r²SCAN+DMFT at 600 K with a fixed double counting, paramagnetic predicts that ZrTa3C4 [I4/mmm, No. 139] has a band gap of the paramagnetic state from DMFT of 0.0 eV, a DFT+DMFT mass enhancement factor of 1.03, a DMFT-calculated electronic heat capacity coefficient per f.u. of 5.6 mJ/(mol K²), a largest DMFT instantaneous on-site magnetic moment (z component) of 1.60 Bohr magnetons and a largest long-lived local moment along one axis in paramagnetic DMFT of 0.04 Bohr magnetons.